Relaxed structures from a DFT study of the reaction AlH3(N(CH3)3)* → AlH2(N(CH3)3)* + H* on Al-terminated Al3Ta(110) precovered with 5.7 I per nm²

They can include metastable forms and reference structures, such as a clean host or a free molecule. Learned potentials proposed many of the starting structures, and made any amorphous part.

A slab (Al66I8Ta18), relaxed in rev-vdW-DF2 with the first 48 atoms held:
92
Lattice="10.8783 0 0 -2.7196 12.8247 0 0 0 27.5" pbc="T T F"
Al 1.36 2.138 6
Al 4.079 2.138 6
Al 6.799 2.138 6
Al 9.518 2.138 6
Al -1.36 6.412 6
Al 1.36 6.412 6
Al 4.079 6.412 6
Al 6.799 6.412 6
Al -1.36 10.687 6
Al 1.36 10.687 6
Al 4.079 10.687 6
Al 6.799 10.687 6
Al 0 0 7.36
Ta 2.72 0 7.36
Al 5.439 0 7.36
Ta 8.159 0 7.36
Ta 0 4.275 7.36
Al 2.72 4.275 7.36
Ta 5.439 4.275 7.36
Al 8.159 4.275 7.36
Al 0 8.55 7.36
Ta 2.72 8.55 7.36
Al 5.439 8.55 7.36
Ta 8.159 8.55 7.36
Al 1.36 2.138 8.72
Al 4.079 2.138 8.72
Al 6.799 2.138 8.72
Al 9.518 2.138 8.72
Al -1.36 6.412 8.72
Al 1.36 6.412 8.72
Al 4.079 6.412 8.72
Al 6.799 6.412 8.72
Al -1.36 10.687 8.72
Al 1.36 10.687 8.72
Al 4.079 10.687 8.72
Al 6.799 10.687 8.72
Ta 0 0 10.079
Al 2.72 0 10.079
Ta 5.439 0 10.079
Al 8.159 0 10.079
Al 0 4.275 10.079
Ta 2.72 4.275 10.079
Al 5.439 4.275 10.079
Ta 8.159 4.275 10.079
Ta 0 8.55 10.079
Al 2.72 8.55 10.079
Ta 5.439 8.55 10.079
Al 8.159 8.55 10.079
Al 1.359 2.122 11.428
Al 4.079 2.139 11.39
Al 6.816 2.139 11.445
Al 9.532 2.121 11.417
Al 1.352 6.43 11.412
Al 4.078 6.428 11.407
Al 6.793 6.417 11.408
Al 1.371 10.692 11.419
Al 6.787 10.678 11.417
Al 9.508 6.406 11.461
Al -1.356 10.677 11.451
Al 4.079 10.684 11.455
Ta 2.732 0.002 12.725
Ta 0.005 4.245 12.716
Ta 5.437 4.256 12.729
Ta 8.138 8.544 12.713
Ta 5.455 12.822 12.727
Al 5.458 0.043 12.935
Ta 2.704 8.589 12.893
Al 2.723 4.252 13.013
Al 8.165 4.262 13.044
Al -0.04 8.559 12.991
Al 5.433 8.565 12.97
Al -2.701 12.807 12.997
Al 4.084 2.124 14.022
Al 1.278 6.285 14.03
Al 1.405 2.11 14.147
Al 9.529 2.118 14.134
Al 4.108 6.354 14.091
Al 6.858 6.446 14.086
Al 6.84 10.683 14.111
Al 1.301 10.773 14.116
Al 6.812 2.109 14.233
Al -1.373 10.666 14.243
Al 9.503 6.416 14.252
Al 4.092 10.82 14.279
I 2.207 7.908 15.923
I 5.562 6.208 16.43
I 2.261 11.66 16.418
I 0.071 1.823 16.5
I 5.748 10.236 16.49
I 6.834 2.3 16.816
I 9.54 6.091 16.821
I -1.322 10.459 16.818
